First-principles data

formula	space group	case	expt.	functional	calculated band gap Eg [eV]
Mn2NiPd	Pmmm	on the lattice of Mn2PtPd	-	r2SCAN	0.00
tetragonal CsNaS	P4/nmm	-	-	PBE0@PBE	4.10
rhombohedral Bi2RuScO6	R3	-	-	LDA	0.00
PdFe3	C2/m	on the lattice of MnFe3	-	PBE	0.00
trigonal ordered Ge0.125Si0.875C	P3m1	-0.75% uniaxial strain along [0001]	-	GFN1-xTB (tight binding)	2.39
La2Ag17	R-3m	on the lattice of La2Zn17	-	optB88-vdW	0.00
orthorhombic PbSrZr2O6	Amm2	on the lattice of BaSrZr2O6	-	HSE06@PBE	4.92
anti-CdCl2-type caesium oxide	R-3m	at 4 GPa	Cs2O (R-3m): band gap = 2.0 eV (n-type)	r2SCAN	2.29